copper zinc germanium sulfide (space group Aem2, No. 39) | DFT-r2SCAN | conduction-band effective mass 0.18 m0
MgBi2O6 (space group P-421m) | DFT-r2SCAN | mass per unit volume 7.578 g/cm^3 | mean nearest-neighbour distance 2.060 Å | lattice parameter a 4.901 Å | c-axis length 9.820 Å
Pd3Ni5 (space group P4/mmm) | DFT (LDA) | DOS near EF (about ±0.2 eV) 1.696 states/eV per atom | degree of spin polarisation around EF -72.06 % | largest atomic spin magnetic moment 0.728 Bohr magnetons
RbZrBr3 (space group P63/mmc, No. 194) | SevenNet-0 (machine-learned potential) | V/N 33.9 Å³/atom